formula; symmetry; case; method; remark; result
titanium(IV) carbide; Fm-3m, No. 225; randomly distributed substitutional N on C sites, defect-to-lattice-site ratio 12.0:100, corresponding to 24% of the carbon positions; LDA on PBEsol geometries; -; electronic density of states at the Fermi energy, N(E_F) 0.23 states/(eV atom)
amorphous phase of WC; -; rapidly cooled from the liquid state; r2SCAN on PBEsol geometries; "some light atoms bonded to each other; a learned potential made the glass"; "Fermi-level density of states 0.36 states/(eV atom); energy above the P-6m2 crystal 0.652 eV/atom"
VSi2; P6222; free-standing 0.63 nm thick (0001) film, 3 atomic layers; r2SCAN; magnetic here, unlike the bulk, perhaps spuriously; electronic density of states at the Fermi energy, N(E_F) 0.287 states/(eV atom)
Ru2Si; Pnma; randomly placed Ru atoms on Si sites, 6.2 per 100 lattice sites, or 19% of the Si sites; r2SCAN on PBEsol geometries; -; electronic density of states at the Fermi energy, N(E_F) 0.70 states/(eV atom)
HfN; Fm-3m; randomly placed Ti atoms on Hf sites, 2.9 per 100 lattice sites, or 6% of the Hf sites; PBEsol; -; electronic density of states at the Fermi energy, N(E_F) 0.31 states/(eV atom)
CuAl2; I4/mcm; randomly placed interstitial O atoms, 6.2 per 100 lattice sites; PBEsol; -; electronic density of states at the Fermi energy, N(E_F) 0.29 states/(eV atom)
RuAl; Pm-3m; randomly placed interstitial N atoms, 6.1 per 100 lattice sites; r2SCAN on PBEsol geometries; -; electronic density of states at the Fermi energy, N(E_F) 0.69 states/(eV atom)
Al2Ca; Fd-3m, No. 227; randomly distributed Al vacancies, defect-to-lattice-site ratio 5.9:100, corresponding to 9% of the aluminum positions; r2SCAN on PBEsol geometries; -; electronic density of states at the Fermi energy, N(E_F) 0.47 states/(eV atom)